Calculated properties

formula, case, theory, remark, result
non-crystalline In–Ga–Zn oxide with [In]:[Ga]:[Zn] = 1:3:6, "Zn atom (bonded to 4 O; 3.63 Å from the defect) at an O vacancy (charge 0; the missing O was bonded to 1 In, 2 Ga and 1 Zn; nearest metals Ga at 1.7 Å, Ga at 1.7 Å, Zn at 1.8 Å, In at 2.7 Å and Ga at 3.2 Å)", r²SCAN, such values missed their lab check; a learned potential made the glass, quadrupole coupling C_Q of ⁶⁷Zn 33.5 MHz; field-gradient asymmetry η 0.58
amorphous InGaZnO4 of low density (4.75 g/cm³), "Zn atom (bonded to 5 O at 1.94 to 2.18 Å), defect-free, quenched sample 3", HSE06 on r²SCAN geometries, "such values missed their lab check; a learned potential made the glass; the sign means little, as η is near 1", quadrupole coupling C_Q of ⁶⁷Zn 9.0 MHz
amorphous ternary oxide containing indium and zinc in a mole ratio of 1 to 3, "Zn atom (neighbours O at 1.93, 2.00, 2.03 and 2.08 Å; nearest metal Zn at 2.78 Å; 2.78 Å from the defect) at interstitial H (charge +1; as a hydroxyl; nearest metals Zn at 2.3 Å, In at 2.5 Å, Zn at 2.7 Å, Zn at 2.7 Å and Zn at 2.8 Å)", r²SCAN, such values missed their lab check; a learned potential made the glass; includes a lasting rearrangement of the glass, quadrupole coupling C_Q of ⁶⁷Zn -22.4 MHz; field-gradient asymmetry η 0.32
non-crystalline In–Ga–Zn oxide with [In]:[Ga]:[Zn] = 1:1:4, "Zn atom (bonded to 4 O; 3.93 Å from the defect) at an O vacancy holding one H (charge -1; as H on metal; the missing O was bonded to 4 Zn; nearest metals Zn at 1.5 Å, Zn at 1.7 Å, In at 2.1 Å, Zn at 2.7 Å and Zn at 3.3 Å)", LAK on r²SCAN geometries, "such values missed their lab check; a learned potential made the glass; it may ionize in a larger cell; metals trap two of the electrons, and in HSE06 such forms are almost never as stable as charge +1", quadrupole coupling C_Q of ⁶⁷Zn 17.1 MHz
non-crystalline In–Ga–Zn oxide with [In]:[Ga]:[Zn] = 2:1:3, "Zn atom (bonded to 4 O at 1.96 to 1.98 Å), non-defective cell, melt-quench realization 1", HSE06 on r²SCAN geometries, such values missed their lab check; a learned potential made the glass, quadrupole coupling C_Q of ⁶⁷Zn 33.5 MHz
amorphous Ga-Zn oxide (Ga:Zn = 1:2), "Zn atom (bonded to 3 O; to 4 O without the defect; 1.49 Å from the defect) at an O vacancy (charge 0; the missing O was bonded to 4 Zn; nearest metals Zn at 1.5 Å, Zn at 1.5 Å, Zn at 1.8 Å, Ga at 2.9 Å and Zn at 3.0 Å)", LAK on r²SCAN geometries, such values missed their lab check; a learned potential made the glass, quadrupole coupling C_Q of ⁶⁷Zn -7.9 MHz